- ordered Na$_2$Hg$_{0.25}$Cd$_{0.75}$Cl$_4$ (space group Pm): DFT (r2SCAN) magnetization M 0.00 Bohr magnetons per atom
- BiHfF7 (space group P21): DFT (r2SCAN) magnetization M 0.00 Bohr magnetons per atom
- lithium phosphide (space group Fm$\bar{3}$m): r2SCAN+rVV10 magnetization M 0.00 Bohr magnetons per atom
- niobium phosphide (space group Fm$\bar{3}$m): r2SCAN+rVV10 magnetization M 0.00 Bohr magnetons per atom